Simulation summary

Calculations on NaInGeO₄ in I4̄, tetragonal with DFT (r2SCAN) yield a lowest optical phonon at the zone centre (negative if imaginary) of 142.4 cm⁻¹.
With DFT (r2SCAN), we obtain for CsAgS in P6̄m2, hexagonal a density of 5.107 g/cm³, a mean distance to the nearest neighbour of 2.917 Å, a lattice constant a of 4.404 Å, a lattice constant c of 5.282 Å and a mean distance from the Cs site to its 12 nearest neighbours of 3.666 Å.
With DFT (LDA), we obtain for TiCoNiAl in Pmmm a density of states within about 0.2 eV of the Fermi level of 0.806 states/eV per atom and a mean Fermi velocity of 3.267 10⁵ m/s.
With DFT (r2SCAN), we obtain for Pb₂IrO₃ in Immm, orthorhombic a volume of 15.9 Å³/atom.
Calculations on Sr₅MgO₆ in C2/m, monoclinic with MACE-MPA-0 (machine-learned potential) yield a volume of 16.4 Å³/atom.
Calculations on Y₃NbN₄ in Cmmm, orthorhombic with DFT (r2SCAN) yield a density of states within about 0.2 eV of the Fermi level of 0.239 states/eV per atom.
With DFT (r2SCAN), we obtain for Si₃Se₄ in Pbam, orthorhombic (remark: doubtful: the cells may differ in a second way, such as a distortion that only some of them made, so their differences needn't come from the stated change; without LO-TO splitting) a highest zone-center phonon of 385 cm-1.
Calculations on Rb₅AuI₄ in I4/mmm, tetragonal (+1.5% biaxial strain in the (001) plane, other dimensions held) with DFT (PBEsol) yield a calculated band gap of 3.02 eV.